Computed values

With r2SCAN, we obtain for HfV3N2 in Amm2 (remark: without LO-TO splitting) a top zone-centre optical mode of 626 cm⁻¹.
Calculations on Sc2O2Se in P-3m1 (-3% uniaxial strain along [0001], other dimensions held) with PBEsol yield a minimum optical phonon frequency ω_min at the Γ point (imaginary modes negative) of 169.0 cm⁻¹.
Calculations on CaMn2P2 in P-3m1 (+1.5% uniaxial strain along [0001]) with HSE06 (remark: doubtful) yield a minimum optical phonon frequency ω_min at the Γ point (imaginary modes negative) of 123.3 cm⁻¹.
With PBEsol, we obtain for NaBa2SbO in P4/mmm a ΔEf of -1.57 eV/atom.
Calculations on Na3Ag2AuF6 in C2/m (+0.8% biaxial strain in the (001) plane) with PBEsol yield an εs of 5.8.
With PET-MAD-S 1.6 (machine-learned potential), we obtain for BaMgCu2P2 in P-3m1 (-1% biaxial strain in the (11-20) plane) (remark: without LO-TO splitting) a top zone-centre optical mode of 269 cm⁻¹.
With HSE06, we obtain for Sr2Sc3InO8 in Cm (+0.75% biaxial strain in the (100) plane) a mean atomic volume of 12.9 Å³/atom.
Calculations on Ga2Al2BSb5 in R3m with PBEsol yield a minimum optical phonon frequency ω_min at the Γ point (imaginary modes negative) of 34.46 cm⁻¹.